First-principles data

HfSi2O6 [C2], -0.8% biaxial strain in the (001) plane by DFT (PBE) → maximum distance from Si to its first-shell neighbors 1.640 Å, lattice strain perpendicular to the (001) planes 0.318 %
orthorhombic NbTi3Si4 [Pmmm] by DFT (PBEsol) → maximum distance from Si to its first-shell neighbors 2.894 Å
MnP-type NiSi [Pnma], -1.6% biaxial strain in the (001) plane by DFT (PBEsol) → maximum distance from Si to its first-shell neighbors 2.616 Å, lattice strain perpendicular to the (001) planes 1.843 %
Si2GeO6 [C222] by DFT (PBE) → maximum distance from Si to its first-shell neighbors 1.627 Å
Ni2GeSi [Pmn21], +2% biaxial strain in the (001) plane by DFT (PBEsol) → maximum distance from Si to its first-shell neighbors 2.397 Å, lattice strain perpendicular to the (001) planes -2.091 %
monoclinic YScSi2O7 [C2], +0.8% biaxial strain in the (100) plane by DFT (PBEsol) → maximum distance from Si to its first-shell neighbors 1.652 Å, lattice strain perpendicular to the (100) planes -0.683 %
Ge15Si [Pm], -4.5% uniaxial strain along [010] by DFT (PBEsol) → maximum distance from Si to its first-shell neighbors 2.424 Å, average lateral strain 0.994 %
ZrTiSi2 [Pmn21], +1.2% biaxial strain in the (001) plane by DFT (PBE) → maximum distance from Si to its first-shell neighbors 2.958 Å, lattice strain perpendicular to the (001) planes -0.607 %
monoclinic GeSi2N4 [Pm], -1% uniaxial strain along [001] by DFT (PBE) → maximum distance from Si to its first-shell neighbors 1.786 Å, average lateral strain 0.295 %
monoclinic CoPtPd2Si4 [Pm], +2% uniaxial strain along [010] by DFT (PBEsol) → maximum distance from Si to its first-shell neighbors 2.662 Å, average lateral strain -0.795 %
monoclinic HfZrTi2Si8 [Cm], +0.8% biaxial strain in the (001) plane by DFT (PBE) → maximum distance from Si to its first-shell neighbors 3.124 Å, lattice strain perpendicular to the (001) planes -0.554 %
Ge3Si3C [Cm], -1% uniaxial strain along [001] by DFT (PBEsol) → maximum distance from Si to its first-shell neighbors 2.417 Å